First-principles data

formula & method & average segregation energy per defect [eV] & excess volume per unit grain boundary area [angstrom] \\
\hline
Σ19(331) grain boundary in Cu with S in hole 1 and its roomy atom taken out and its tight atom taken out, in a 3-fold cell & PET-MAD (a learned potential) & -0.761 & 0.661 \\